Computed values

- Cd2HgSeTe2 (P3m1): Stillinger-Weber (force field) bulk modulus 46 GPa
- sodium chromite (NaCrO2) (C2/m), point defect Cd_Na, 1 in 8: DFT-PBE substitution energy 3.49 eV
- HfPN3 (Amm2): hybrid DFT (HSE06) calculated widest gap near the Fermi level 2.000 eV, calculated gap between filled and empty levels 2.000 eV
- Ga2S2Te (I41md), neutral point defect Li_i, 30-atom cell: DFT-PBE largest shift of a host atom 0.096 Å
- (10-10)-oriented RuCu2Al6 surface (P-3m1), 14.1 Å film: RPBE (remark: doubtful: it includes the strain energy of another functional's geometry) surface energy 1.34 J/m²
- GaAlN2 (Pmc21), neutral point defect v_Al, 32-atom cell: DFT-PBEsol calculated widest gap near the Fermi level 2.295 eV, calculated gap between filled and empty levels 0.486 eV
- Rb2FCl (Pma2): PBE+D3(BJ) volume 31.7 Å³ per atom
- 6R-lead(II) iodide, nanosheet, 1 layer: PBE+D3(BJ) electron affinity 3.74 eV
- tetragonal strontium dicarbide: hybrid DFT (HSE06) calculated widest gap near the Fermi level 2.956 eV, calculated gap between filled and empty levels 2.956 eV
- (100)-oriented FeNi2 surface (I4/mmm), 5.0 Å film: PET-OMat-S (machine-learned potential) surface energy 2.46 J/m²
- Al5P3As2 (R3m): rSCAN hole mass (harmonic mean over directions) 0.322 m_e
- GaAlNAs (P3m1), neutral point defect H_i, 36-atom cell: DFT-PBE largest shift of a host atom 0.785 Å
- NbVC (P3m1), neutral point defect Va_V, 27-atom cell, from the pure elements: PET-MAD-S 1.6 (machine-learned potential) formation energy 4.19 eV
- (0001)-oriented trigonal tellurium surface, 4.0 Å film: PET-OMat-S (machine-learned potential) surface energy 0.31 J/m²
- GaN, (110) film, about 10 Å thick, with Al for the outermost Ga: DFT-PBEsol ionization energy 5.59 eV
- IrPtGeSi (Pmc21): DFT-PBEsol density of states within about 0.2 eV of the Fermi level 0.149 states/eV per atom